First-principles data

ZrNi2Sb (P63/mmc) / DFT-PBEsol / density of states within about 0.4 eV of the Fermi energy 0.620 states/eV per atom
disilicon tritelluride, Al substitutional on Si (4-fold site) in a sheet, sublattice concentration 1/16 / DFT-r2SCAN / a-axis length 6.812 Å / thickness between the outermost atoms 3.666 Å / average bond length at the dopant site (4 nearest neighbors) 2.545 Å / relative change in area per atom 0.368 %
ZnHg2Cd2S5 (F222, #22), Li substitutional on Hg, sublattice concentration 1/6 / DFT-r2SCAN / a-axis length 5.719 Å / unit-cell parameter b 5.704 Å / lattice parameter c 29.30 Å / average bond length at the dopant site (4 nearest neighbors) 2.424 Å / relative change in volume per atom -1.859 %
copper gallium ditelluride (P3m1, #156) / SCAN / density of states within about 0.4 eV of the Fermi energy 0.234 states/eV per atom